Computed values

Calculations on outward F diffusion at PtSi(011) (Si-terminated) (b < a < c setting, F coverage 1.3 nm⁻², lowest-energy site ≤ 2.37 Å deep → lowest-energy surface site) with r²SCAN+rVV10 + harmonic transition-state theory on rescaled rev-vdW-DF2 geometries and vibrations (remark: not checked against measurements; the saddle leads to a state with a displaced host atom) yield a log₁₀[k(200 °C)/s⁻¹] of -2.0, a log₁₀[k(300 °C)/s⁻¹] of 0.6 and a log₁₀[k(400 °C)/s⁻¹] of 2.4.

Calculations on CH3OH* → CH3O* + H* on Ir(111) at a MeCp precoverage of 1.9 nm⁻² (slab area 1.61 × 10⁻¹⁴ cm² per cell) with optB88-vdW//rev-vdW-DF2 (remark: the same calculation in rev-vdW-DF2 missed its lab check on clean surfaces' barriers; it binds differently on the clean surface; the clean surface's cell may differ in width) yield a transition-state energy relative to that on the clean surface, both referenced to the gas phase of 0.04 eV.

With r²SCAN on HSE06 geometries, we obtain for a pair made of a hydrogen interstitial defect and a scandium atom occupying a hafnium lattice site in polar orthorhombic hafnium(IV) oxide [Pca2_1] (charge -1, spin 1/2, about C1 symmetry, nucleus: Hf with 7 O at 2.04 to 2.26 Å, 2.6 Å from the atom with the most spin) (remark: this charge is never the stable one; the electron may be partly the host's own) an atomic spin population (Voronoi partitioning) of 0.185 electrons.

With DFT-r2SCAN, we obtain for a platinum atom occupying a nitrogen lattice site in tantalum(III) nitride [P-62m] a q_Bader(Pt) of -1.50 e, a μ(Pt) of 0 Bohr magnetons, a relaxation volume ΔV_rel of 16.8 Å3, a shortest Pt-Ta interatomic distance of 2.29 Å and a shortest Pt-N interatomic distance of 2.82 Å.